Ti₂Ta₂Ge₃Si₅ in C2, #5 | DFT-r2SCAN | D(E) averaged from about 0.4 eV below to about 0.4 eV above E_F 0.297 states/eV per atom